DFT-r2SCAN run on (101̄0)-oriented Mn₃Sn surface (P6₃/mmc), 4.6 Å film finished: magnetic moment = 2.94 μB per atom
DFT-PBEsol run on (010)-oriented La₅CoAu₂ surface (Pbam), 6.2 Å film finished: density of states within about 0.2 eV of the Fermi level = 1.387 states/eV per atom